DFT results

hydroxylated anatase TiO2(001), with 4.7 terminal OH per nm², surface Ti atom (bonded to 6 O; 1.5 Å below the adsorbate-free surface's top heavy atom) beside the adsorbed product of the step O-H* + MoO2Cl2 → O-MoO2Cl* + HCl, coverage 0.78 per nm²
functional: r2SCAN on r2SCAN+rVV10 geometries
remark: the real surface's full reconstruction is left out; the product may have lower forms
Bader charge of Ti (ground state): 2.32 e
Bader charge of Ti (with the core hole, counting its charge): 2.11 e

bare TiN(100), surface Ti atom (bonded to 5 N, and to Cl of the adsorbate; 0.1 Å below the adsorbate-free surface's top heavy atom; one of 3 alike) beside intact adsorbed BCl3, coverage 0.86 per nm²
functional: r2SCAN on r2SCAN+rVV10 geometries
Bader charge of Ti (ground state): 1.82 e
Bader charge of Ti (with the core hole, counting its charge): 1.45 e
range of the initial-state Ti 2p3/2 shifts over the like atoms (highest less lowest): 0.07 eV